DFT results

| Formula | Symmetry | System | Theory | Remark | Result |
|---|---|---|---|---|---|
| Al2InNAs2 | P3m1 | biaxial ε∥ = -1%, (0001) plane | r²SCAN | - | energy relative to the unstrained cell 2.476 meV/atom; mean in-plane stress, positive in tension -1.937 GPa |
| RbNa2H3 | Immm | +1.5% uniaxial strain along [001] | mBEEF | - | energy relative to the unstrained cell 0.235 meV/atom; uniaxial stress, positive in tension 0.117 GPa |
| Cu2SrO2 | I41/amd | biaxial ε∥ = +1.5%, (001) plane | r²SCAN | - | energy relative to the unstrained cell 1.589 meV/atom; mean in-plane stress, positive in tension 1.350 GPa |
| CuAl2-type In2Ag | - | biaxial ε∥ = -4.5%, (110) plane | LDA | doubtful | energy relative to the unstrained cell 25.86 meV/atom |